First-principles data

1. a free-standing (110) film of 4 cation layers cut from polar orthorhombic (Pca21) ZrO2, polar axis c, bare: HSE06 on r²SCAN+rVV10 geometries (remark: not checked against measurements; the k-mesh can miss a band edge) Eea relative to the bulk conduction-band edge (mean of both sides) 1.31 eV